Computed values

ferroelectric LN in R3c, Ag<sub>Li</sub> | HSE06 (remark: this charge state isn't settled) | d<sub>min</sub>(Ag–O), q = -1 2.20 Å | magnitude of the Ag displacement from its lattice site for defect charge -1 0.53 Å
gaseous CrCl2, name: chromium dichloride | binary-encounter-Bethe (BEB) theory on G0W0 levels//ωB97X-D3(BJ) (remark: not checked against measurements) | Maxwell-averaged electron ionisation rate coefficient ⟨σv⟩ at T<sub>e</sub> = 2 eV 2.2e-16 m³/s | Maxwell-averaged electron ionisation rate coefficient ⟨σv⟩ at T<sub>e</sub> = 3 eV 2.1e-15 m³/s | Maxwell-averaged electron ionisation rate coefficient ⟨σv⟩ at T<sub>e</sub> = 5 eV 1.4e-14 m³/s | Maxwell-averaged electron ionisation rate coefficient ⟨σv⟩ at T<sub>e</sub> = 10 eV 7.4e-14 m³/s
O interstitial near the amorphous HfO<sub>2</sub>/amorphous SiO<sub>2</sub> interface, depth of 5.3 Å in amorphous HfO<sub>2</sub> from interface 1, 2 O neighbor(s) in charge state +2, 3 Hf neighbor(s) in charge state -2 | HSE06 (remark: one site in one model; the defect moves or rebonds away from this site) | total spin magnetisation in charge state -2 0.00 μ_B | closest-neighbor bond length of the O atom, to Hf, charge state -2 1.974 Å | intrinsic atomic orbital charge, O atom, q = -2 -0.77 e
wurtzite AlN in P63mc, Ta on Al's site, charge +1, spin 1/2, about Cs symmetry, nucleus: Ta with 5 N at 1.96 to 2.78 Å, part of the defect and with the most spin | r2SCAN on HSE06 geometries (remark: transition-metal guests' couplings missed their lab check; the orbital term is left out, and may be large; the isotropic part lacks core polarization; in a test radical the isotropic part was over 25% off the all-electron value) | anisotropic hf constant b(¹⁸¹Ta) (defined by A∥ = a + 2b) -51.5 MHz
aqueous cleavage of the Si-O bond of Si-OH at a corner of the cube Si8O12, whose other corners bear H (a cluster model of SiO2) by OH⁻, extra explicit waters: 3, etchant: 1 M, mechanism: associative | r2SCAN-D4/SMD//B3LYP-D4 (remark: this method missed its lab check) | ΔG of the reactant complex vs. separated reactants (25 °C) -21.0 kJ mol⁻¹ | relative Gibbs energy of TS1 (Si-O bond forming and H transfer, 25 °C, separated reactants taken as zero) 43.6 kJ mol⁻¹ | G<sub>rel</sub> of the intermediate (adduct, 25 °C, separated reactants as reference) 8.1 kJ mol⁻¹ | G<sub>rel</sub> of transition state 2 (H transfer and Si–O bond rupture, 25 °C, zero at the isolated reactants) 43.3 kJ mol⁻¹ | relative Gibbs energy of the post-reaction complex (25 °C, separated reactants as zero) -20.9 kJ mol⁻¹
the reaction CH2CH* → CH2* + CH* on Al/Ru-terminated RuAl(110) | rev-vdW-DF2 | length of the breaking C-C bond at the TS 2.07 Å | rigid-slab imaginary frequency at the first-order saddle point, given as a positive number 316 1/cm | net QTAIM charge on the adsorbate in the transition state -1.28 e | ZPE difference between transition state and initial state -0.14 eV
bare monoclinic HfO2(001), Si atom (bonded to 2 N and 2 C) of intact adsorbed SiMe2(NMe2)2, coverage 0.95 per nm² | HSE06 ΔSCF on r2SCAN+rVV10 geometries (remark: not checked against measurements; the surface is metastable, as it has a lower form; a bond of the surface opens) | Si 2p3/2 binding energy shift with respect to Si bound to 2 N and 2 C in gas-phase bis(dimethylamino)dimethylsilane 0.86 eV
Rh(CH2CHCH2)(CO)2 adsorbed on Si-terminated MnP-type RhSi(011) (axes b < a < c) precovered with 12.6 H per nm², 1.58 nm² cell | RPBE//rev-vdW-DF2 (remark: the same calculation in rev-vdW-DF2 missed its lab check on clean surfaces; the layer rearranges into a higher form than its reference, and a lower one may exist) | ΔE<sub>ads</sub> (negative for stable adsorption) 0.43 eV | shift in adsorption energy vs. the clean surface (positive if weaker) 1.46 eV
aqueous-phase acidic Si–F hydrolysis with H<sub>3</sub>O⁺ in a Si(SiH<sub>3</sub>)<sub>3</sub>–F cluster representing silicon after halogen etching, extra explicit waters: 4, etchant: 1 M, mechanism: associative | LC-ωPBE-D3(BJ)/SMD//B3LYP-D4 (remark: this method missed its lab check; rough, as its top isn't a saddle; probably too high, as the hydronium must stay beside the bond) | largest free energy barrier at 25 °C measured from the reactants or any preceding minimum 70.3 kJ mol⁻¹ | base-10 logarithm of the per-bond Eyring rate in s⁻¹ at 25 °C and an etchant concentration of 1 mol L⁻¹ 0.5
α-cristobalite SiO<sub>2</sub>(101) slab bearing 4.9 single silanols (≡Si-OH) per square nanometer of surface, band of the skeletal bend at CH bonded to two C and Hf (mixed with the skeletal bend at C bonded to three C and Hf; Hf-C stretch of CH bonded to two C and Hf; the 3rd highest in wavenumber of 3 such; one mode per cell) at the reacting site after the step O-H* + Hf(MeCp)2Me(OMe) → O-Hf(MeCp)Me(OMe)* + MeCpH, computational cell 1.6 nm² in area | PBEsol (remark: not checked against measurements; the product may have lower forms) | surface-normal component of the infrared intensity per cell 3.1 km/mol
carborundum (SiC) in P6<sub>3</sub>mc, P_C at a 30° C-core Shockley partial on the (0001) basal plane, 4H polytype, Burgers vector 1/3⟨1-100⟩, line along ⟨11-20⟩, glide plane (0001), core structure: glide set, with its core atoms paired along the line, one defect per 12.3 Å of line | r2SCAN (remark: this method missed its lab check in Si) | E<sub>b</sub> to the dislocation (q = +1, E<sub>b</sub> > 0 attractive) 1.29 eV
amorphous indium zinc oxide with an atomic In:Zn ratio of 5:1, O atom (neighbours In at 2.06 Å (which has 5 O), Zn at 2.07 Å (4 O), In at 2.22 Å (6 O), In at 2.26 Å (5 O); 2.63 Å from the defect) at interstitial H (charge -1; as H on metal; nearest metals In at 1.8 Å, In at 2.3 Å, In at 2.5 Å, In at 3.1 Å and In at 3.1 Å) | HSE06 on r2SCAN geometries (remark: such values missed their lab check; a learned potential made the glass; usually not the lowest form at this charge; includes a lasting rearrangement of the glass) | oxygen-17 quadrupolar coupling C_Q -1.76 MHz | electric-field-gradient (EFG) asymmetry η 0.69